Computed values

compound	space group	case	method	remark	electron effective mass m* [m_0]
TiPBr	P3m1	-	r2SCAN	doubtful	1.12
ZnSn$_{2}$CaO$_{4}$	P4mm	-	AM05	doubtful	0.59
CaBaH$_{4}$	Pmn2$_{1}$	-	PBE	-	1.06
SnZrBa$_{2}$O$_{6}$	P4/mmm	biaxially strained by +1.2% in the (110) plane	LAK	-	0.40